DFT results

r2SCAN with spin–orbit coupling run on rhombohedral Bi3InSe6 (R3m, No. 160), hole carriers (remark: The undoped crystal's own electrons and holes change the coefficient by 10 μV/K or more up to 10¹⁸ per cm³ at 300 K, up to 10¹⁹ at 600 K and up to 10²⁰ at 900 K, and the second set's often at heavier doping and lower temperature too. Those values, of which some even have their sign reversed, hang on the gap, and on giving electrons and holes the same relaxation time. r2SCAN usually makes a gap too narrow. HSE06 gives these bands a gap of 0.29 eV) finished: Seebeck coefficient at 900 K (doping 1e+19 per cm³) = 19 μV/K